Ti-Rh-Al compound Ti2RhAl8 (P4/mmm) by HSE06 hybrid DFT -> density of states within about 0.4 eV of the Fermi energy 0.348 states/eV per atom